Calculations on Sr$_{2}$NiPt$_{2}$ (Immm, no. 71) with r2SCAN yield a reflectance at a wavelength of 450 nm of 45 %, a reflectance at a wavelength of 550 nm of 48 %, a reflectance at a wavelength of 633 nm of 47 % and a reflectance at a wavelength of 650 nm of 46 %. With r2SCAN, we obtain for CaAuGa4 (Cmcm) a reflectance at a wavelength of 450 nm of 66 %, a reflectance at a wavelength of 550 nm of 69 %, a reflectance at a wavelength of 633 nm of 69 % and a reflectance at a wavelength of 650 nm of 69 %. Calculations on MgPd$_{4}$Zn$_{2}$Sn (P4/mmm, no. 123) with r2SCAN yield a reflectance at a wavelength of 450 nm of 36 %, a reflectance at a wavelength of 550 nm of 52 %, a reflectance at a wavelength of 633 nm of 71 % and a reflectance at a wavelength of 650 nm of 75 %. Calculations on BaSc2Sb2 (I4/mmm) with r²SCAN+rVV10 yield a reflectance at a wavelength of 450 nm of 33 %, a reflectance at a wavelength of 550 nm of 39 %, a reflectance at a wavelength of 633 nm of 36 % and a reflectance at a wavelength of 650 nm of 35 %.